Calculated properties

manganese iron gallium sulfide Mn₃FeGaS₆ (space group P6₃) by HSE06 -> net spin moment 0.00 μ_B/atom